Computed values

[HSE06, with r2SCAN's spin-orbit correction] HgCd4S5 (space group R3m): calculated bandgap of the PV cell absorber = 1.55 eV
[HSE06, without spin-orbit coupling] SrSm2Al2O7 (space group I4/mmm) (remark: 4f levels left out): calculated bandgap of the PV cell absorber = 5.06 eV
[HSE06, without spin-orbit coupling] Si2BP (space group I212121), light: 520, lifetime: 1, gap: HSE06, bands: semilocal: calculated bandgap of the PV cell absorber = 0.70 eV
[HSE06, with r2SCAN's spin-orbit correction] Ra3Bi2O6 (space group I4/mmm): calculated bandgap of the PV cell absorber = 1.20 eV
[HSE06, with r2SCAN's spin-orbit correction] CuGa3As2Te2 (space group P-4m2): calculated bandgap of the PV cell absorber = 0.81 eV
[HSE06, with r2SCAN's spin-orbit correction] CuP4S3Br (space group P-1): calculated bandgap of the PV cell absorber = 2.91 eV
[HSE06, with r2SCAN's spin-orbit correction] K2SiAs2 (space group Ibam): calculated bandgap of the PV cell absorber = 1.70 eV
[HSE06, with r2SCAN's spin-orbit correction] InGeTe3 (space group P-31m): calculated bandgap of the PV cell absorber = 0.82 eV
[HSE06, without spin-orbit coupling] Tb2Se3 (space group Pnma) (remark: 4f levels left out): calculated bandgap of the PV cell absorber = 0.77 eV
[HSE06, with r2SCAN's spin-orbit correction] MgHgSn2P4 (space group I-4): calculated bandgap of the PV cell absorber = 1.30 eV
[HSE06, with r2SCAN's spin-orbit correction and a shift set by hand] Rb2S3 (space group Cmc21), light: sun, lifetime: 1, gap: HSE06, bands: semilocal, shift: 0.31 (remark: with an input set by hand): calculated bandgap of the PV cell absorber = 2.70 eV
[HSE06, with r2SCAN's spin-orbit correction] ZnIn2SnO6 (space group R3), light: lamp, lifetime: 1, gap: HSE06, bands: semilocal: calculated bandgap of the PV cell absorber = 3.00 eV
[G0W0@r2SCAN, with r2SCAN's spin-orbit correction] 2H-MoTe2, light: 520, lifetime: 1, gap: G0W0, bands: semilocal: calculated bandgap of the PV cell absorber = 1.05 eV; vs measured: band gap 1.0 eV (2H, indirect, bulk)
[HSE06, with r2SCAN's spin-orbit correction] orthorhombic Sb2Se3 (space group Pnma): calculated bandgap of the PV cell absorber = 1.32 eV; vs measured: band gap 1.2 eV (orthorhombic, 0 K, approximate)
[HSE06, without spin-orbit coupling] chalcopyrite-type CuPN2: calculated bandgap of the PV cell absorber = 3.27 eV
[HSE06, with r2SCAN's spin-orbit correction] SiTe (space group Cmc21), light: sun, lifetime: 1, gap: HSE06, bands: semilocal: calculated bandgap of the PV cell absorber = 0.93 eV; vs measured: SiTe (amorphous): optical gap 1.24 eV (mobility edge to mobility edge transition, pump-probe reflectivity)
[HSE06, with r2SCAN's spin-orbit correction] MgGeAsP (space group I212121), light: 520, lifetime: 1, gap: HSE06, bands: semilocal: calculated bandgap of the PV cell absorber = 1.91 eV
[HSE06, with r2SCAN's spin-orbit correction] SnGe2O6 (space group C2/c): calculated bandgap of the PV cell absorber = 4.22 eV
[HSE06, with r2SCAN's spin-orbit correction] Ba2SiSe4 (space group P21/m): calculated bandgap of the PV cell absorber = 3.20 eV
[G0W0@r2SCAN, with r2SCAN's spin-orbit correction] Cu2CdSiS4 (space group Pmn21), light: 520, lifetime: 1, gap: G0W0, bands: semilocal: calculated bandgap of the PV cell absorber = 1.89 eV; vs measured: band gap 2.45 eV (wurtz-stannite, 300 K, indirect)
[HSE06, with r2SCAN's spin-orbit correction] α-GaTe: calculated bandgap of the PV cell absorber = 1.63 eV; vs measured: band gap 1.66 eV (298 K)
[HSE06, without spin-orbit coupling] PrEr3S6 (space group P21/m) (remark: 4f levels left out): calculated bandgap of the PV cell absorber = 1.78 eV
[HSE06, with r2SCAN's spin-orbit correction and a shift set by hand] Si3As4 (space group P-43m), light: lamp, lifetime: 1, gap: HSE06, bands: semilocal, shift: 0.21 (remark: with an input set by hand): calculated bandgap of the PV cell absorber = 1.09 eV
[HSE06, with r2SCAN's spin-orbit correction] BaZnOSe (space group P63mc): calculated bandgap of the PV cell absorber = 3.04 eV